Calculated properties

formula, space group, theory, remark, mixing energy relative to NbReSi4 and TaReSi4 in the C2/m structure [meV/atom]
ordered Ta0.5Nb0.5ReSi4, P-1, LAK, doubtful: it includes the strain energy of another functional's geometry, -0.274